Simulation summary

At the CCSD(T)//ωB97X-D3(BJ) level, gaseous GeHMe2 (name: hydridodimethylgermanium) (remark: not checked against measurements) shows a vertical IP of 7.70 eV, an adiabatic ionization potential of 6.78 eV, a vertical EA of 0.62 eV, an adiabatic EA of 1.29 eV and a VDE (anion) of 1.83 eV. According to transition-state theory on r2SCAN+rVV10, tricarbonyl(cycloheptatriene)molybdenum adsorbed on clean tungsten (110) surface (1.13 nm² supercell, gas pressure 10 Pa) (remark: the adsorbed molecule has a nearly broken bond) has a log10 of the equilibrium fractional coverage of the molecular (non-dissociated) precursor state at 250 °C, ignoring its reactions of 0.0. According to r²SCAN, an O atom (bonded to 1 Ga and 3 Zn; 3.31 Å from the defect) at an O vacancy holding one H (charge -1; as H on metal; the missing O was bonded to 1 In, 1 Ga and 2 Zn; nearest metals Zn at 1.6 Å, In at 1.6 Å, Zn at 2.1 Å, Zn at 2.4 Å and Ga at 2.9 Å) in amorphous multicomponent oxide with In, Ga and Zn cations in a mole ratio of 1:1:4 (remark: not checked against measurements; a learned potential made the glass; it may ionize in a larger cell; metals trap two of the electrons, and in HSE06 such forms are almost never as stable as charge +1; without the cell's charged background, about 0.2 eV higher per unit of positive charge; with the core hole its sign may differ) has an O 1s XPS binding energy shift (initial-state approximation) referenced to the mean of all O sites in the defect-free film of 0.60 eV and an initial-state O 1s core-level binding energy shift relative to the same atom in the defect-free structure of 0.12 eV. According to HSE06 on r2SCAN geometries (VASP), In_Si at a triple Shockley stacking fault (3SSF) of type (5,3) on (0001) in hexagonal SiC (carborundum) (space group P63mc) (4H structure, stacking in Zhdanov notation toward the Si-polar face, net charge -1, ΔE = E(site) − E(bulk h site on the polar fault's lower-energy side)) (remark: not checked against measurements; uncertain by about 0.01 eV from the potential step across the fault) has a segregation energy E_seg (negative if favorable) in locally cubic stacking, 0.9 Å from the fault center on the anion-face side of 0.142 eV and a segregation energy in a hexagonally stacked layer 1.6 Å from the fault centre towards the cation face of 0.058 eV. According to DD-r2SCAN, a N-on-Si antisite defect in β-trisilicon tetranitride (space group P63/m) (spin magnetic moments of 0 and 1 μB in charge states -1 and -2, respectively) (remark: such values missed their lab check) has an E(q = -1, Req of q = -2) − E(q = -1, Req of q = -1) of 1.22 eV, a Huang–Rhys factor on the q = -1 potential energy surface, starting from the q = -2 structure of 15, an accepting-mode phonon energy ħΩ for charge state -1, along the -1/-2 configuration coordinate of 75 meV, an E(q = -2, Req of q = -1) − E(q = -2, Req of q = -2) of 1.16 eV, a Huang–Rhys factor on the q = -2 potential energy surface, starting from the q = -1 structure of 14 and an accepting-mode phonon energy ħΩ for charge state -2, along the -1/-2 configuration coordinate of 75 meV. According to RPBE on rescaled r2SCAN geometries, a free-standing [10-10] NW (diameter 0.73 nm) of hexagonal TaN (tantalum(III) nitride) (space group P-6m2) (modeled as a periodic Ta10N10 cell of 20 atoms) (remark: this method missed its lab check on elements' work functions; counted from a Fermi level inside its gap) has a workfunction ϕ of 3.90 eV. According to rev-vdW-DF2//r2SCAN+rVV10, the etch step (*O)2Si(CH3)2 + HF(g) → (*O)2SiF(CH3) + CH4(g) (HF replacing CH3) on a-SiO2 with 4.1 Si-CH3 groups/nm² (attack on the 1.84 Å bond of the Si with pre-reaction bonds to O (1.64, 1.65 Å) and C (1.84, 1.85 Å), in a cell of 1.45 nm²) (remark: not checked against measurements; may include the release of crowding strain; one patch of a glass that a learned potential made; one site of one small amorphous model) has a reaction energy from separated reactants to separated products of -2.22 eV, a reaction energy ΔEr (free reactants to adsorbed products, desorption excluded) of -2.29 eV and an E_des of the gaseous product of 0.07 eV. At the HSE06 + Boltzmann transport with a constant relaxation time level, cubic Ga2 Li1 Ru1 (space group Fm-3m) (r2SCAN-optimized geometry) (remark: the same calculation in r2SCAN missed its lab check on Hall coefficients for a constant mean free path; the mean Hall coefficient's sign depends on the scattering that is assumed) shows an ordinary Hall effect (OHE) coefficient at 295 K (weak field, negative for electrons) of 0.453 ×10⁻¹⁰ m³/C. At the GGA-PBEsol level, the bcc-Mo Σ25(710) STGB with tilt axis [001] (remark: the same calculation in r2SCAN missed its lab check) shows a grain-boundary energy, γGB of 1.738 J/m^2. At the TASK level, interstitial H near the interface of SiO2 on Si0.75Ge0.25(001) strained to Si (0.9 Å into Si0.75Ge0.25 from interface 2, Si coordination 2 (charge +1) and 1 (charge -1)) (remark: one site in one model; a metastable level in HSE06; the same calculation in HSE06 missed its lab check) shows a thermodynamic charge-state transition energy (+1/0) from the valence band top of Si0.75Ge0.25 of 0.57 eV and a thermodynamic charge-state transition energy (0/-1) from the valence band top of Si0.75Ge0.25 of 0.29 eV. At the HSE06 (partly with r2SCAN force constants) + T-matrix and Boltzmann transport level, Se at a substitutional site in cubic diamond (carbon) (N_defect = 1e20 cm^-3, charge state +2, free-carrier scattering omitted) (remark: the same calculation in r2SCAN missed its lab check on dopants that give free carriers; from a small supercell, whose images affect the defect strongly) shows a lattice thermal conductivity (LTC) at T = 200 K of 990 W/(m K), a lattice thermal conductivity (LTC) at T = 400 K of 561 W/(m K) and a lattice thermal conductivity (LTC) at T = 600 K of 489 W/(m K). According to HSE06 ΔSCF on r2SCAN geometries, Cl on O's site next to N on O's site in beta-Ga2O3 (space group C2/m) (charge 0, on the O site with 3 Ga at 1.84 to 1.94 Å and the O site with 4 Ga at 1.87 to 2.07 Å, atom: Cl with 3 Ga at 2.23 to 2.44 Å and 2 O at 2.82 Å, part of the defect) (remark: such values missed their lab check, which had only other elements) has a Cl 2p core-level shift with respect to Cl_O in the +1 charge state of -0.63 eV. At the DD-PBE0 on HSE06 geometries level, Fe incorporated on the Ti sublattice in anatase (titanium(IV) oxide) (charge +1, spin 3/2, about D2d symmetry, nucleus: Fe with 6 O at 1.85 to 1.86 Å, part of the defect and with the most spin) (remark: transition-metal guests' couplings missed their lab check; a lower, rearranged state exists; the orbital term is left out, and may be large) shows an isotropic component of the ⁵⁷Fe A tensor of -14.9 MHz and an anisotropic ⁵⁷Fe hyperfine coupling constant b (A∥ = a + 2b) of 0.03 MHz. At the r2SCAN+rVV10 level, a single Cd atom on free-standing graphene with a three-atom vacancy (in the ground-state configuration) shows a distance from the sheet's mid-plane of 0.07 Å, a q_Bader(Cd) of 0.92 e, a Hirshfeld spin population of Cd, N↑ − N↓ of 0.09 μB, a net spin moment of 2 μB and a shortest Cd-C distance of 2.05 Å. According to r2SCAN on HSE06 geometries, Mg incorporated on the Hf sublattice in m-hafnium(IV) oxide (charge -1, spin 1/2, about C1 symmetry, nucleus: Hf with 7 O at 2.04 to 2.23 Å, 2.23 Å from the atom with the most spin) (remark: this charge is never the stable one; the isotropic part lacks core polarization) has a Hf-177 isotropic HFCC of -16.0 MHz and a ¹⁷⁷Hf anisotropic hyperfine parameter b (A∥ = a + 2b) of -0.67 MHz. According to ωB97M-V/SMD//B3LYP-D4 with no outer waters, [TaF3(OH)2(H2O)] dissolved in water (octahedral, S = 0) has a HOMO energy level (E_HOMO) of -11.774 eV, an energy of the lowest unoccupied molecular orbital (which may be diffuse) of 0.682 eV, an implicit solvation energy of -121.5 kJ/mol and an electric dipole moment of 12.06 D.